Calculated properties

We ran r2SCAN+rVV10 on one Cl2 molecule in bond-switching model of amorphous SiO2 at normal density (most stable site in a single supercell, center 3.1 Å from the nearest unperturbed host atom, shortest guest–host distance d(Cl–O) = 3.15 Å, static) (remark: the glass is a bond-switching model) and found that its sum of the net Bader charges of the molecule's atoms is 0.01 e, its internuclear distance of the molecule's bond is 1.978 angstrom, its maximum host-atom displacement is 0.05 angstrom and its glass-network distortion energy ΔE_dist is 0.02 eV.

When gaseous NbF5(NHMe2)⁻ (doublet, anion of: (dimethylamine)pentafluoroniobium) is calculated with ωB97X-D3(BJ), the widest F–Nb–N angle is 179 deg.

When Mo(i) in c-BAs (neutral charge state) is calculated with PBEsol (partly with r2SCAN force constants) + T-matrix and Boltzmann transport (remark: the same calculation in r2SCAN missed its lab check; from a small supercell, whose images affect the defect strongly; the force constants are rough), the defect concentration n_d that lowers κ_L by 10% at 300 K is 2.5e+17 cm⁻³ and the defect concentration n_d that lowers κ_L by 50% at 300 K is 2.6e+18 cm⁻³.

We ran detailed balance with unit sticking on rev-vdW-DF2 on CH3Br bound to the Si-terminated (210) face of HfSi (unit cell with b < c < a) (remark: this method missed its lab check on binding energies) and found that its desorption rate constant at 200 °C, log10(k/s⁻¹) is 6.6, its desorption rate constant at 300 °C, log10(k/s⁻¹) is 8.0 and its desorption rate constant at 400 °C, log10(k/s⁻¹) is 9.0.

We ran HSE06 at r2SCAN's lattice on Si on Ga's site next to Zn on Ga's site in zinc-blende GaAs [F-43m] (charge 0, Cs symmetry, local vibrational mode: the 3rd highest of 3) and found that its harmonic wavenumber for a supercell of 64 lattice sites with single-k-point sampling is 382 cm⁻¹.

We ran PBEsol ΔSCF on r2SCAN+rVV10 geometries on an N atom (in C8H20N2OTa; bonded to 2 C and Ta) of the adsorbed product of the step O-Ta(NtBu)(NEt2)2* + H2O → O-Ta(NtBu)(NEt2)(OH)* + HNEt2 (earlier: Ta(NtBu)(NEt2)3 binds at O-H and loses NEt2 as HNEt2) on amorphous InGaZnO4 surface at a coverage of 6.9 OH per nm² (coverage = 0.86/nm2) (remark: its lab check passed, but had no case like this; one small patch, and a learned potential made the glass; the surface is metastable, as it has a lower form; the product may have lower forms) and found that its N 1s core-level binding energy (CLBE, from the surface's pre-adsorption vacuum level, aligned to one measured peak) is 402.19 eV.

We ran r2SCAN+rVV10 on r2SCAN geometries on an extra Ti atom in amorphous Si3N4 (charge +3, Fermi level at mid-gap, mean over cells' lowest sites) (remark: not checked against measurements; a learned potential made the glass; the guest binds to a flaw of the glass in some cells) and found that its insertion energy relative to bulk Ti is 0.90 eV and its solution energy with a gas-phase Ti atom as reference is -3.98 eV.

We ran r2SCAN+rVV10 on GaN with dual cation substitution by Be (4.17%) and Hf (4.17%) in the layered-hexagonal (h-BN-type) phase, layers held planar (zero stress, one Ga44Be2Hf2N48 special quasirandom structure (SQS)) (remark: not checked against measurements) and found that its ΔE vs. wurtzite (B4) is 431.5 meV per formula unit.

When a C(N)-O(N) pair in wurtzite AlN (charge -1, spin 1/2, about Cs symmetry, nucleus: Al with 3 N at 1.90 to 1.95 Å and 1 O at 2.02 Å, with the most spin, mean of 2 alike) is calculated with DFT-HSE06 (remark: this charge is never the stable one), the quadrupole coupling constant C_Q(²⁷Al) is 8.48 MHz, the quadrupole asymmetry parameter is 0.07, the site spin magnetisation (Voronoi-cell integration) is 0.212 electrons, the s-orbital spin population in the atom's PAW sphere is 0.023 electrons, the l = 1 component of the spin population in the atom's PAW sphere is 0.039 electrons and the atomic d spin population ρ_d (PAW sphere) is 0.014 electrons.

We ran DD-PBE0 on HSE06 geometries on a B(Mg)-Li(Mg) pair in rock-salt MgO (charge -1, spin 1/2, about Cs symmetry, nucleus: O with 5 Mg at 1.96 to 2.05 Å, 2.8 Å from the atom with the most spin, mean of 2 alike) and found that its ¹⁷O Fermi contact term is -39.4 MHz, its anisotropic ¹⁷O hyperfine coupling constant b (A∥ = a + 2b) is -4.30 MHz, its e²qQ/h for ¹⁷O is 1.69 MHz and its site spin magnetisation (Voronoi-cell integration) is 0.039 electrons.

We ran DFT-r2SCAN on wurtzite Al0.75Sc0.25N carrying Be on the cation sublattice at 8.33% site occupancy and O on the anion sublattice at 8.33% site occupancy (stress-free, single Al32Sc12Be4N44O4 special quasirandom structure, lowest-barrier path found without constraints for polarization reversal in 48 formula units) (remark: not checked against measurements) and found that its ferroelectric switching barrier is 64.6 meV per formula unit.

We ran DFT-r2SCAN on a Ga atom (bonded to 4 O; 2.57 Å from the defect) at interstitial H (charge -1; as a hydroxyl; nearest metals Ga at 2.6 Å, Ga at 2.7 Å, In at 2.7 Å, In at 2.8 Å and In at 3.2 Å) in a-In–Ga–Zn–O with cation ratio In:Ga:Zn = 3:1:1 (remark: such values missed their lab check; a learned potential made the glass; metals trap two of the electrons, and in HSE06 such forms are almost never as stable as charge +1) and found that its C_Q(⁷¹Ga) is -15.4 MHz and its η (EFG) is 0.16.